NaLi₄Cu₃F₁₂ (Im-3) by r²SCAN -> copper 3d occupation number per atom 8.9, copper 3d band centre (filled states only, Fermi level at zero) -2.05 eV, fluorine 2p occupation number per atom 5.7, fluorine 2p band centre (filled states only, Fermi level at zero) -3.42 eV
NiTcO2 (C2/m) by r2SCAN+U -> magnitude of the Tc quadrupole coupling constant 72.3 MHz, maximum technetium nuclear quadrupole resonance (NQR) frequency 12.0 MHz
Rb₃Tm₂PuS₆ (C2/m) by r2SCAN+rVV10 -> electron density-of-states effective mass 7.3 mₑ, CB effective density of states at room temperature 5e+20 per cm³, energy offset of the next same-spin conduction band 0.07 eV, ΔE from CBM to opposite-spin CBM 0.49 eV, hole DOS effective mass 14 mₑ, effective density of states in the valence band at room temperature 1.3e+21 per cm³
Ca3Cu2Si3 (Cmcm) by r²SCAN -> formation enthalpy -0.47 eV/atom
PuPt2GeH (Cmcm) by r²SCAN -> calculated bandgap 0.00 eV
Sr3PdAs2 (Pnma) by r2SCAN+rVV10 -> energy separation between the two highest valence bands 0.00 eV
Sc6ZnTe2 (P-62m) by r²SCAN -> formation enthalpy -0.70 eV/atom
SrIn3 (Cmcm) by r²SCAN -> ε1 at 633 nm -12, imaginary part of the dielectric constant at a wavelength of 633 nm 23